Calculated properties

crystal, space group, system, theory, remark, formation energy [eV per atom]
MgSO, R3m, -, MACE-MPA-0 (machine-learned potential), -, -1.39
Cd4TeSSe2, Cm, "(1,1) superlattice", PET-OMat-S (machine-learned potential), -, -0.42
Co2PdPtNi2, P3m1, "(2,2) superlattice", DFT (PBEsol), -, 0.05
Mg4SiGe, P4/mmm, 1 + 1 superlattice, DFT (r2SCAN), -, -0.28
CdHgSSe, P2221, "(1,1) superlattice", PET-MAD-S 1.6 (machine-learned potential), -, -0.51
HfZrV2Re2, Pmma, "(2,2) superlattice", DFT (PBE), doubtful: it includes the strain energy of another functional's geometry, -0.38
HfZrNbNiSi4, Pm, 1 + 1 superlattice, DFT (PBEsol), doubtful: it includes the strain energy of another functional's geometry, -0.63
Ag2In5Sn, P4mm, -, PET-MAD-S 1.6 (machine-learned potential), -, 0.02
Ga2AlInAs2Sb2, Pm, "(1,1) superlattice", PBE+D3(BJ), doubtful: it includes the strain energy of another functional's geometry, -0.18
CdMgZn2Se2S2, P-42m, "(2,2) superlattice", PET-MAD-S 1.6 (machine-learned potential), -, -1.05
Nb2S2TeSe, R3m, 1 + 1 superlattice, rev-vdW-DF2, -, -0.95
Ti4Al2BiSb, Pmmm, "(1,1) superlattice", SCAN, doubtful: it includes the strain energy of another functional's geometry, -0.27
ZnPb4, Ccce, -, DFT (PBE), -, 0.10
CoNiSi2Ge2, R3m, "(2,2) superlattice", DFT (r2SCAN), -, -0.22
Co3Si2, P-6m2, -, DFT (PBE), doubtful: it includes the strain energy of another functional's geometry, -0.30
LaYLuAlO6, R3, "(1,1) superlattice", DFT (r2SCAN), -, -3.57